Task: estimate the SevenNet-0 (machine-learned potential) result for Ir2PdCd3 (Cmmm).
Answer: lowest optical phonon at the zone centre (negative if imaginary) 29.57 cm⁻¹

Q: What does DFT (r2SCAN) give for ZnAg2SiSTe3 (Cm)?
A: The lowest optical phonon at the zone centre (negative if imaginary) is 36.34 cm⁻¹.

Q: What does DFT (r2SCAN) give for BaLaIr2Ge6 (Amm2) (on the lattice of BaSrIr2Ge6)?
A: The lowest optical phonon at the zone centre (negative if imaginary) is 76.48 cm⁻¹.

Task: estimate the PET-OMat-S (machine-learned potential) result for MgNb2O5 (Cmcm).
Answer: lowest optical phonon at the zone centre (negative if imaginary) -95.23 cm⁻¹

Task: estimate the DFT (r2SCAN) result for Zr4PdAg (I422).
Answer: lowest optical phonon at the zone centre (negative if imaginary) 99.71 cm⁻¹

Q: What does DFT-LDA give for 2H-NbSe2 (biaxial ε∥ = +3%, (0001) plane)?
A: The lowest optical phonon at the zone centre (negative if imaginary) is 16.93 cm⁻¹.

Task: estimate the DFT (PBEsol) result for ordered In0.5Ga0.5S (P21/m).
Answer: lowest optical phonon at the zone centre (negative if imaginary) 36.21 cm⁻¹

Q: What does MACE-MPA-0+D3(BJ) (machine-learned potential) give for TaZrScO6 (P42nm)?
A: The lowest optical phonon at the zone centre (negative if imaginary) is 60.00 cm⁻¹.

Q: What does MACE-MPA-0 (machine-learned potential) give for CuBaO2 (Cmcm)?
A: The lowest optical phonon at the zone centre (negative if imaginary) is 72.29 cm⁻¹.

Q: What does DFT (r2SCAN) give for KPF6 (R-3)?
A: The lowest optical phonon at the zone centre (negative if imaginary) is 55.31 cm⁻¹, the mean electronic relative permittivity is 1.876, the long-wavelength refractive index (mean over directions) is 1.370 and the birefringence (extraordinary less ordinary index) is 0.011.

Experiment gives BaSnO3 (Pm-3m) a refractive index of 2.07 (single crystal, at 800 nm, melt-grown, ellipsometry). Experiment gives BaSnO3 (cubic perovskite, Pm-3m) an electronic permittivity of 3.3 (single crystal).
Q: What does DFT (r2SCAN) give for BaSnO3 (C2/m)?
A: The lowest optical phonon at the zone centre (negative if imaginary) is 54.57 cm⁻¹, the mean electronic relative permittivity is 3.744 and the long-wavelength refractive index (mean over directions) is 1.935.

Q: What does SevenNet-0 (machine-learned potential) give for Pb3SnS4 (R-3m) (-1.2% biaxial strain in the (0001) plane)?
A: The lowest optical phonon at the zone centre (negative if imaginary) is -49.85 cm⁻¹.

Task: estimate the DFT (r2SCAN) result for SnNi4SiO8 (F-43m).
Answer: lowest optical phonon at the zone centre (negative if imaginary) 148.6 cm⁻¹

Task: estimate the hybrid DFT (HSE06) result for WMoKCs3O8 (P3m1).
Answer: lowest optical phonon at the zone centre (negative if imaginary) 15.79 cm⁻¹

Q: What does DFT (PBEsol) give for SnBaSSe (Pmm2)?
A: The lowest optical phonon at the zone centre (negative if imaginary) is -64.86 cm⁻¹.

Task: estimate the DFT (PBEsol) result for Sn2CdPbSe4 (P2/m) (biaxial ε∥ = +0.8%, (001) plane).
Answer: lowest optical phonon at the zone centre (negative if imaginary) 33.79 cm⁻¹